Crystal  Space group  Method  Orbital moment of Mn for c-axis magnetisation [μB]  μ_orb of Mn (spins ∥ a) [μB]
MnRhIr₆  P4/mmm  r2SCAN + SOC  0.080  0.099